Computed values

When Nb replacing Ta (Nb$_{\mathrm{Ta}}$) in TaWS$_3$Se (P3m1) (1 of 4 replaced) is calculated with PBE+D3(BJ), the unit-cell parameter a is 3.259 Å, the c is 12.16 Å, the average bond length at the dopant site (6 nearest neighbors) is 2.460 Å and the change in average atomic volume is -0.120 %.

We ran GGA-PBEsol on Si substituting for In (site 2 of 3) in ScInN2 (P2/m) (12.5% Si) and found that its unit-cell parameter a is 5.541 Å, its b is 3.205 Å, its c is 10.62 Å, its average bond length at the dopant site (6 nearest neighbors) is 2.082 Å and its change in average atomic volume is -1.732 %.

When Ni2AsSb (P-6m2) is calculated with GGA-PBE, the unit-cell parameter a is 3.815 Å and the c is 5.113 Å.

When Pb replacing Sb (Pb$_{\mathrm{Sb}}$) in CaMn$_2$Sb$_2$ (P$\bar{3}$m1) (1 of 12 replaced) is calculated with GGA-PBE, the unit-cell parameter a is 4.444 Å, the c is 7.526 Å, the average bond length at the dopant site (4 nearest neighbors) is 2.767 Å and the change in average atomic volume is 0.245 %.